- ZrSc₃N₄ (Cmmm), wavelength: 633, thickness: 10: r2SCAN meta-GGA reflectivity difference ΔR between polarisations at λ = 633 nm 0 points
- ReBiO₄ (Cmcm): r2SCAN meta-GGA reflectivity difference ΔR between polarisations at λ = 633 nm 30 points, imaginary part of the interband dielectric function averaged over 800–2500 nm 7.2, mean absorption cross section per unit volume of a small sphere in water at wavelengths from 700 to 1350 nm 16.09 μm² per μm³, mean absorption cross section per unit volume of a small sphere in water at wavelengths from 400 to 700 nm 23.1 μm² per μm³
- NaMoO3 (Pm-3m): r2SCAN meta-GGA reflectivity difference ΔR between polarisations at λ = 633 nm 0 points, imaginary part of the interband dielectric function averaged over 800–2500 nm 0.7, mean absorption cross section per unit volume of a small sphere in water at wavelengths from 700 to 1350 nm 18.1 μm² per μm³, mean absorption cross section per unit volume of a small sphere in water at wavelengths from 400 to 700 nm 32.2 μm² per μm³
- KSmB12 (Fm-3m), wavelength: 633, thickness: 10: DFT (PBEsol) reflectivity difference ΔR between polarisations at λ = 633 nm 0 points, mean absorption cross section per unit volume of a small sphere in water at wavelengths from 400 to 700 nm 6.8 μm² per μm³, mean absorption cross section per unit volume of a small sphere in water at wavelengths from 700 to 1350 nm 0.64 μm² per μm³, imaginary part of the interband dielectric function averaged over 800–2500 nm 0.2